DFT results

According to HSE06, the O self-interstitial neighboring a W dopant on a Hf site (O$_\text{i}$–W$_\text{Hf}$) in monoclinic hafnium dioxide (#14) (remark: the host may rearrange around W_Hf–O_i(-4)) has a net spin moment (charge -4) of 2 μB.

According to r2SCAN with HSE06 band edges, Cu on Y's site in YCuSe2 (C2/m) (remark: further charges may be stable) has a transition level above valence band (-1/-2) of 0.69 eV and a transition level below conduction band (-1/-2) of 1.28 eV.

According to r2SCAN, a randomly mixed alloy of Fe$_{0.25}$Mn$_{0.75}$Pd (#123) has a mean sizes of spin moments in atomic spheres (Fe) of 3.09 μB and a mean sizes of spin moments in atomic spheres (Mn) of 4.11 μB.

At the r2SCAN with HSE06 band edges level, a Co dopant on a Zn site (Co$_\text{Zn}$) in tetragonal SrZnAsF (#129) shows a unpaired electrons (charge 0) of 3 and a unpaired electrons (charge -1) of 2.

According to r2SCAN, monoclinic Ca$_2$Hf$_3$O$_8$ (#12) has a cohesive energy with spin-orbit coupling of 7.08 eV/atom.

At the r2SCAN+rVV10 with HSE06 band edges level, interstitial Cr in zinc-blende InP (F-43m) (remark: further charges may be stable) shows a transition level above valence band (+2/+1) of 0.23 eV and a transition level below conduction band (+2/+1) of 1.18 eV.

At the HSE06 level, the (11-1) surface of Ag2TeSeS2 (Cc) (ending in 0.5 Ag (out of AgSe) over S, from the bulk band edges) shows an ionization potential of 5.79 eV.

According to r2SCAN, the (101) face of tetragonal Cu$_3$NbO$_4$ (#121) (top layer half a plane of Cu, then O) has a tensile surface stress averaged over directions of -0.7 N/m.

According to r2SCAN with HSE06 band edges, an Al dopant on a Sn site (Al$_\text{Sn}$) in chalcopyrite BeSnAs$_2$ (defect formation energy minimized over growth conditions) has a formation energy with Fermi level at valence band top (charge 0) of 0.48 eV and a formation energy with Fermi level at valence band top (charge -1) of 0.51 eV.

At the r2SCAN with HSE06 band edges level, an O vacancy defect (Vac$_\text{O}$) in X1-lutetium orthosilicate (reduced coordinates (0.4, 0.7, 0.5), position 4e) (remark: further charges may be stable) shows a transition level above valence band (+2/0) of 3.39 eV and a transition level below conduction band (+2/0) of 2.95 eV.

At the r2SCAN+U level, a randomly mixed alloy of GdV$_{0.375}$Al$_{0.625}$O$_3$ (#62) shows a mean sizes of spin moments in atomic spheres (Gd) of 6.85 μB and a mean sizes of spin moments in atomic spheres (V) of 1.48 μB.

At the r2SCAN level, the (011) face of monoclinic Rb$_3$NpO$_4$(OH)$_2$·H$_2$O (#14) (top layer RbO, then half a plane of H and H, from the bulk band edges) shows an electron affinity of 3.15 eV.